[rSCAN] Cd4Hg2SeSTe4 in C2, monoclinic (remark: doubtful: it includes the strain energy of another functional's geometry): energy of mixing from Cd2HgSTe2 and Cd2HgSeTe2 in the Imm2 structure = -0.182 meV/atom